Boltzmann equation in PET-MAD, on a structure that the potential relaxed and DFT didn't predicts that Th2P2Te (space group P-3m1, #164) (temperature: 300, grain: 50) has a direction-averaged κL for 50 nm grains at 300 K from the phonon BTE with an MLIP of 2.72 W/m·K. Boltzmann equation in PET-MAD, on a structure that the potential relaxed and DFT didn't predicts that In15As13S3 (space group R3m, #160) (temperature: 300, grain: 50) has a direction-averaged κL for 50 nm grains at 300 K from the phonon BTE with an MLIP of 1.81 W/m·K. Boltzmann equation in PET-OMat, on a structure that the potential relaxed and DFT didn't predicts that In2MnO4 (space group Fd-3m, #227) (temperature: 300, grain: 50) has a direction-averaged κL for 50 nm grains at 300 K from the phonon BTE with an MLIP of 5.18 W/m·K. Boltzmann equation in PET-MAD, on a structure that the potential relaxed and DFT didn't predicts that HfSrAs2 (space group R-3m, #166) (temperature: 300, grain: 50) has a direction-averaged κL for 50 nm grains at 300 K from the phonon BTE with an MLIP of 2.95 W/m·K. Boltzmann equation in PET-MAD, on a structure that the potential relaxed and DFT didn't gives Al2HgGeAs4 (space group I-4, #82) (temperature: 300, grain: 50) a direction-averaged κL for 50 nm grains at 300 K from the phonon BTE with an MLIP of 2.81 W/m·K. Boltzmann equation in PET-MAD, on a structure that the potential relaxed and DFT didn't predicts that Ga2InAu3O6 (space group P6_3/mcm, #193) (temperature: 300, grain: 50) has a direction-averaged κL for 50 nm grains at 300 K from the phonon BTE with an MLIP of 5.91 W/m·K.